| Compound | Symmetry | Theory | max. long-lived d moment (PM state) [Bohr magnetons] | Largest equal-time local magnetic moment of any d shell [Bohr magnetons] |
|---|---|---|---|---|
| triclinic Fe2Co3Pd3 | P-1 | PBEsol+DMFT | 2.501 | 2.750 |
| alpha-elemental iron | - | PBEsol+DMFT | 1.645 | 2.279 |